Crystal	Case	Method	Remark	Result
MeOH adsorbed on AlN(10-10), with one OH on each top Al and one H on each top N	coverage 1.08 per nm², intact	r2SCAN+rVV10	the surface is metastable, as it has a lower form	E_def(surface) 0.27 eV; adsorbate deformation energy 0.03 eV; E_int between the deformed adsorbate and surface -0.99 eV; nonlocal dispersion contribution to the adsorption energy -0.17 eV; ΔZPVE upon adsorption 0.06 eV; highest harmonic wavenumber of the adsorbate 3194 1/cm
(110) face of silicon with every top atom singly terminated by hydrogen and a subsequent HF loading of 0.8 nm⁻²	recoil ejection of H from the surface, H coordinated to 1 Si of the surface, topmost atom 1.14 Å higher, H kicked straight out along the normal, lateral cell area 1.25 nm², 0 K	r2SCAN molecular dynamics	this method missed its lab check on differences between elements' cohesive energies; from the kinematics of one elastic head-on hit from behind, so not a sputtering threshold	lowest helium ion kinetic energy that can impart the threshold recoil 6.07 eV; lowest neon ion kinetic energy that can impart the threshold recoil 21.5 eV; lowest argon ion kinetic energy that can impart the threshold recoil 40.6 eV; lowest krypton ion kinetic energy that can impart the threshold recoil 83.1 eV; lowest xenon ion kinetic energy that can impart the threshold recoil 129 eV; electron energy at which the maximum energy transfer T_max equals the threshold recoil energy 1.79 keV